Simulation summary

BeSe(100) surface in F-43m, slab thickness 18.1 Å, stepped cleavage surface, lateral cell dimensions 5.17 × 5.17 Å, Se at depth 0.11 Å from the uppermost atom; r2SCAN (remark: may depend on the slab's thickness); net Bader charge -1.59 e; closest Se-Be contact 1.992 Å
InP in F-43m, (100) surface, 20.7 Å slab, with a stepped cut in a cell of 5.91 × 5.91 Å, for the outermost In atom; r2SCAN (remark: the clean faces are a reconstruction, which may need heat to form; may depend on the slab's thickness); net Bader charge 0.71 e; closest In-P contact 2.385 Å
SiO2 in P3121, (01-11) surface, α-quartz structure, 16.7 Å slab, with a stepped cut in a cell of 7.31 × 9.83 Å at 110°, on one of the slab's two faces, for the O atom 0.85 Å below the outermost atom; r2SCAN (remark: the slab may have begun to change phase, so it may depend on the thickness; the clean faces are a reconstruction, which may need heat to form; may depend on the slab's thickness; the indices depend on the axes' setting, which may be turned 180° about c from the usual one); net Bader charge -1.62 e; closest O-Si contact 1.616 Å
AlSb in F-43m, (111) surface, 21.4 Å slab, with a stepped cut in a cell of 8.73 × 8.73 Å at 60°, on one of the slab's two faces, for the Sb atom 1.19 Å below the outermost atom; r2SCAN (remark: the clean faces are a reconstruction, which may need heat to form; may depend on the slab's thickness); net Bader charge -1.62 e; closest Sb-Al contact 2.679 Å
VC(110) surface in Fm-3m, 16.1 Å slab with stepped termination, surface cell a = 4.14 Å, b = 5.86 Å, outermost C site; r2SCAN (remark: r2SCAN probably overstates the clean faces' magnetism; the slab has begun to turn into another phase); net Bader charge -1.45 e; closest C-V contact 2.049 Å
PdSi in Pnma, (100) surface, MnP-type structure, axes b < a < c, 16.7 Å slab, a corrugated cut whose sides interlock by 0.03 Å, with Pd outermost on both sides, reconstructed in a cell of 6.13 × 6.91 Å, for the Pd atom 0.77 Å below the outermost atom; r2SCAN; net Bader charge -0.41 e; closest Pd-Si contact 2.443 Å
TaN in Fm-3m, (111) surface, 17.8 Å slab, cut between atomic planes 1.27 Å apart, with Ta outermost on one side and N on the other, reconstructed in a cell of 3.11 × 5.38 Å, on the side cut with N outermost, for the N atom 2.40 Å below the outermost atom; r2SCAN (remark: in r2SCAN the structure is unstable, or nearly so, even before it's strained; may depend on the slab's thickness; the slab may have begun to change phase, so it may depend on the thickness; the clean faces are a reconstruction, which may need heat to form; the slab has begun to turn into another phase); net Bader charge -1.67 e; closest N-Ta contact 2.241 Å
CoAl(111) surface in Pm-3m, slab thickness 16.3 Å, stepped cleavage surface, lateral cell dimensions 3.99 × 6.91 Å, Co at depth 1.45 Å from the uppermost atom; r2SCAN; net Bader charge -2.28 e; closest Co-Al contact 2.383 Å